{"formula": "Ba4SrAl6", "sg": "P-6m2", "xc": "r2SCAN", "electrons per atom (filled shells, Ba 5p)": 6.0, "band centre from the Fermi level (filled shells, Ba 5p) [eV]": -14.08, "electrons per atom (filled shells, Al 3p)": 2.7, "band centre from the Fermi level (filled shells, Al 3p) [eV]": -1.80}
{"formula": "Pr4N2Se3", "sg": "C2/c", "xc": "r2SCAN", "electrons per atom (filled shells, Pr 5d)": 1.7, "band centre from the valence band top (filled shells, Pr 5d) [eV]": -2.23, "electrons per atom (filled shells, N 2p)": 4.0, "band centre from the valence band top (filled shells, N 2p) [eV]": -1.21, "electrons per atom (filled shells, Se 4p)": 4.7, "band centre from the valence band top (filled shells, Se 4p) [eV]": -1.88}
{"formula": "cuspidine (Ca4Si2O7F2)", "xc": "r2SCAN", "electrons per atom (filled shells, Si 3p)": 0.9, "band centre from the valence band top (filled shells, Si 3p) [eV]": -3.36, "electrons per atom (filled shells, O 2p)": 5.3, "band centre from the valence band top (filled shells, O 2p) [eV]": -1.88, "electrons per atom (filled shells, F 2p)": 5.8, "band centre from the valence band top (filled shells, F 2p) [eV]": -3.52}
{"formula": "HfPtZn11", "sg": "C2/m", "xc": "r2SCAN", "electrons per atom (filled shells, Hf 5d)": 3.8, "band centre from the Fermi level (filled shells, Hf 5d) [eV]": -2.04, "electrons per atom (filled shells, Pt 5d)": 9.3, "band centre from the Fermi level (filled shells, Pt 5d) [eV]": -3.91, "electrons per atom (filled shells, Zn 3d)": 10, "band centre from the Fermi level (filled shells, Zn 3d) [eV]": -7.78}
{"formula": "Sr3Rh3Zn", "sg": "Cmcm", "xc": "r2SCAN", "electrons per atom (filled shells, Rh 4d)": 8.8, "band centre from the Fermi level (filled shells, Rh 4d) [eV]": -1.77, "electrons per atom (filled shells, Zn 3d)": 10, "band centre from the Fermi level (filled shells, Zn 3d) [eV]": -6.94}
{"formula": "Cs2YAgAt6", "sg": "Fm-3m", "xc": "r2SCAN+rVV10", "electrons per atom (filled shells, At 6p)": 5.5, "band centre from the valence band top (filled shells, At 6p) [eV]": -1.39}
{"formula": "Yb3P2S8", "sg": "P-3m1", "xc": "r2SCAN+rVV10", "electrons per atom (filled shells, Yb 5d)": 1.4, "electrons per atom (filled shells, Yb 4f)": 13.5, "band centre from the Fermi level (filled shells, Yb 4f) [eV]": -0.15, "electrons per atom (filled shells, P 3p)": 2.8, "electrons per atom (filled shells, S 3p)": 4.5, "band centre from the Fermi level (filled shells, S 3p) [eV]": -4.35}
{"formula": "BiSn3Te6", "sg": "P21/m", "xc": "r2SCAN+rVV10", "electrons per atom (filled shells, Te 5s)": 1.8, "band centre from the Fermi level (filled shells, Te 5s) [eV]": -11.06, "electrons per atom (filled shells, Te 5p)": 4.3, "band centre from the Fermi level (filled shells, Te 5p) [eV]": -2.50}